First-principles data

compound; space group; functional; ΔH_f [eV/atom]; experiment
Al3O4F; Cc; r2SCAN meta-GGA; -3.33; -
o-diphosphorus pentoxide; -; r²SCAN+rVV10; -2.15; formation enthalpy -3096 kJ/mol for P4O10, or -2.292 eV/atom (orthorhombic, 298 K)
rubidium germanium chloride (RbGeCl3); No. 221; r²SCAN+rVV10; -1.52; -
LiNbO3-type manganese titanate; -; r²SCAN+U+rVV10; -2.81; MnTiO3 (hexagonal, R-3): formation enthalpy -1359 kJ/mol (298 K)
MnCrF6; No. 139; r2SCAN meta-GGA; -2.92; -
KAlICl3; Pnma; r2SCAN meta-GGA; -1.81; -
molybdenum disulphide (MoS2); No. 44; DFT (PBE); -0.66; MoS2 (P63/mmc): formation enthalpy -65.8 kcal/mol (298 K, crystalline, fluorine bomb calorimetry)
LiCuGe; P-4m2; r2SCAN meta-GGA; -0.22; -
ordered K0.5Na0.5MnO2; No. 6; r²SCAN+U; -1.96; -
Cu2WO4; Fmm2; r²SCANh; -1.51; -
RbMnCl3; Pm-3m; HSE06 hybrid DFT; -1.84; RbMnCl3 (hexagonal, hexagonal BaTiO3 type, P63/mmc): formation enthalpy -224.7 kcal/mol (298 K, solution calorimetry)
Hf7Ni6Sn7; No. 38; DFT (PBE); -0.55; -
Y2MgCu2; P4/mbm; r2SCAN meta-GGA; -0.23; -
LiPbH3; No. 221; r2SCAN meta-GGA; 0.17; -
SrAlPbH; No. 156; r2SCAN meta-GGA; -0.46; -
V3MoC4; No. 221; DFT (PBE); -0.28; -
V5GaAl2; No. 25; DFT (PBE); -0.18; -
Co2VO4; I41/amd; r²SCAN+U+rVV10; -1.74; -
cadmium telluride (CdTe); No. 223; r²SCAN+rVV10; -0.36; CdTe (zincblende, F-43m): formation enthalpy -22.1 kcal/mol
LuCuMo2O8; No. 2; r2SCAN meta-GGA; -2.30; -
GdBiThO2; No. 63; r2SCAN meta-GGA; -2.92; -
CeNi2Al5; No. 71; r2SCAN meta-GGA; -0.62; -
Ra2CrWO6; I4/mmm; r²SCAN+U+rVV10; -2.68; -
NaLa2Ni2N3; No. 139; r2SCAN meta-GGA; -0.80; -